Computed values

Task: estimate the r²SCAN+rVV10 result for Nb5V (Cmmm).
Answer: average volume per atom 17.1 Å^3/atom

Q: What does HSE06+D3 give for sulfur (No. 154) (remark: doubtful: the cells may differ in a second way, such as a distortion that only some of them made, so their differences needn't come from the stated change)?
A: The calculated bandgap is 3.47 eV.
As measured, S (Fddd) has a band gap of 2.6 eV (300 K).

Q: What does r2SCAN give for Y3GaN (Pm-3m) (+0.8% uniaxial strain along [001])?
A: The average volume per atom is 21.4 Å^3/atom.

Q: What does LDA give for Y2O (Fddd)?
A: The average DOS within approximately ±0.4 eV of the Fermi level is 0.702 states/eV per atom.

Task: estimate the PBEsol result for Al3NiW2 (No. 166) (remark: without LO-TO splitting).
Answer: highest-frequency Γ mode without LO–TO splitting 602 1/cm

Q: What does LDA give for hexagonal GST-147 (+0.8% uniaxial strain parallel to [1-100]) (remark: without LO-TO splitting)?
A: The highest-frequency Γ mode without LO–TO splitting is 171 1/cm.

Task: estimate the GAM result for SnPbSeTe (No. 10).
Answer: ΔEf -0.30 eV atom⁻¹

Task: estimate the r2SCAN result for Au3V (No. 129).
Answer: average volume per atom 16.6 Å^3/atom

Task: estimate the r2SCAN result for Sr2CaAg (P4mm).
Answer: basal-plane ρe-ph at 300 K 20.14 μΩ cm, c-axis electron-phonon resistivity at 300 K 15.81 μΩ cm, dimensionless electron–phonon coupling λel-ph 0.185 and electron MFP at 300 K 14.30 nm

Q: What does r2SCAN give for CaMnCr4Se8 (F-43m) (-0.5% uniaxial strain along [111]) (remark: without LO-TO splitting)?
A: The highest-frequency Γ mode without LO–TO splitting is 287 1/cm.

Q: What does rVV10+U+SOC give for EuInAlGe2 (P3m1) (remark: doubtful)?
A: The average DOS within approximately ±0.2 eV of the Fermi level is 0.171 states/eV per atom.

Task: estimate the r2SCAN result for SnNiPdTi (No. 216).
Answer: average DOS within approximately ±0.2 eV of the Fermi level 0.602 states/eV per atom and avg. Fermi velocity vF 3.469 10⁵ m/s

Task: estimate the GFN1-xTB (tight binding) result for SiGe3C6 (No. 8).
Answer: average volume per atom 11.0 Å^3/atom

Task: estimate the vdW-DF3-opt2 result for Ba4SeSH4 (No. 65).
Answer: average volume per atom 23.2 Å^3/atom

Q: What does r2SCAN give for Sn2CaSr3O8 (No. 6)?
A: The hole eff. mass (directional harmonic avg.) is 3.059 m_e, the Γ-point frequency of the computational cell's topmost phonon branch is 606.2 1/cm and the energy of mixing ΔE_mix (reference states: Ca2SnO4 and Sr2SnO4, both in space group Pbam) is 6.837 meV/atom.

Task: estimate the HSE06 result for Cs2NaHgF6 (Fm-3m) (at 4 GPa) (remark: doubtful: a missing or small moment may come from starting with too little spin, or none).
Answer: calculated bandgap 0.00 eV